Computed values

Task: estimate the DFT-LDA result for Al4Sn in No. 87.
Answer: lowest zone-centre optic mode frequency (negative when imaginary) 109.6 cm⁻¹

Task: estimate the HSE06 hybrid DFT result for CuAlCl4 in No. 82.
Answer: lowest zone-centre optic mode frequency (negative when imaginary) 47.86 cm⁻¹

Q: What does DFT (PBEsol) give for InBiOTe in No. 67 (pressure: 1.5 GPa)?
A: The lowest zone-centre optic mode frequency (negative when imaginary) is -69.96 cm⁻¹.

Q: What does r2SCAN meta-GGA give for MnFeGa in No. 107 (remark: doubtful)?
A: The lowest zone-centre optic mode frequency (negative when imaginary) is 184.8 cm⁻¹.

Q: What does MACE-MPA-0 (machine-learned potential) give for ordered Sr0.5Ca0.5In2O4 in No. 216?
A: The lowest zone-centre optic mode frequency (negative when imaginary) is 88.08 cm⁻¹.

Q: What does DFT (PBEsol) give for RbAsCl3F in P1 (-1.5% biaxial strain in the (001) plane)?
A: The lowest zone-centre optic mode frequency (negative when imaginary) is 47.71 cm⁻¹, the mean high-frequency relative permittivity is 2.792 and the polarization-averaged long-wavelength refractive index is 1.671.

Task: estimate the DFT (PBEsol) result for In2O3 in No. 194.
Answer: lowest zone-centre optic mode frequency (negative when imaginary) 66.52 cm⁻¹

Q: What does PET-OMat-S (machine-learned potential) give for CuIr3 in Cmmm (+2.4% uniaxial strain along [100])?
A: The lowest zone-centre optic mode frequency (negative when imaginary) is 12.26 cm⁻¹.